formula, symmetry, case, theory, remark, result
FeYb2S4, I41/amd, "Al on the Fe site, on 1 of 4 sublattice sites", HSE, 4f moments left out, total spin magnetic moment of the cell 11.74 Bohr magnetons; largest atomic spin magnetic moment 3.469 Bohr magnetons
Cu2BeCl4, I-42m, "neutral vacant Cl site, simulation box of 35 atoms", GGA-PBEsol, -, total spin magnetic moment of the cell 0.998 Bohr magnetons; largest atomic spin magnetic moment 0.127 Bohr magnetons
FeYGe2, R-3m, "neutral vacant Y site, simulation box of 32 atoms", HISS, not the ground state; doubtful, total spin magnetic moment of the cell 22.26 Bohr magnetons
MgO, -, "Cr on the Mg site, on 1 of 27 sublattice sites", PBEsol+SOC, -, total spin magnetic moment of the cell 4 Bohr magnetons; largest atomic spin magnetic moment 3.550 Bohr magnetons; magnitude of the largest atomic orbital magnetic moment 0.041 Bohr magnetons
wolframite-type InVO4, P2/c, "P substituting for O (2-fold site), 3.12% P", GGA-PBEsol, -, total spin magnetic moment of the cell 1 Bohr magnetons; largest atomic spin magnetic moment 0.355 Bohr magnetons
ordered CrS1.5Se0.5, P3m1, "neutral Se antisite on the Cr site (next to 3 S and 3 Se), simulation box of 24 atoms", rVV10, doubtful, total spin magnetic moment of the cell 0.264 Bohr magnetons; largest atomic spin magnetic moment 1.661 Bohr magnetons
kusachiite (CuBi2O4), -, "Zn on the Bi site, on 1 of 8 sublattice sites", r²SCAN, not the ground state, total spin magnetic moment of the cell 3 Bohr magnetons; largest atomic spin magnetic moment 0.623 Bohr magnetons
Mn3Rb2Se4, Ibam, "neutral native Mn interstitial, simulation box of 36 atoms", GGA-PBEsol, not the ground state, total spin magnetic moment of the cell 62.99 Bohr magnetons; largest atomic spin magnetic moment 4.329 Bohr magnetons
PtNiLa2O6, C2/m, "Cr on the Ni site, on 1 of 4 sublattice sites", r²SCAN, "not the ground state; doubtful: the moment doesn't fit the electron count, so bands are partly filled on this k-mesh", total spin magnetic moment of the cell 9.027 Bohr magnetons; largest atomic spin magnetic moment 2.645 Bohr magnetons
Al3Ga4InN8, Cm, "neutral vacant N site (site 2 of 8), simulation box of 32 atoms", GGA-PBEsol, "doubtful: the moment doesn't fit the electron count, so bands are partly filled on this k-mesh", total spin magnetic moment of the cell 0.752 Bohr magnetons; largest atomic spin magnetic moment 0.033 Bohr magnetons
Bi2Al4O9, Pbam, "Hg substituting for Al (6-fold site), 1 in 8", DFT-LDA, doubtful, total spin magnetic moment of the cell 0.500 Bohr magnetons; largest atomic spin magnetic moment 0.123 Bohr magnetons
AgK2Cs3Sb2, R-3m, "Cd on the Ag site, on 1 of 4 sublattice sites", B3LYP, doubtful, total spin magnetic moment of the cell 1 Bohr magnetons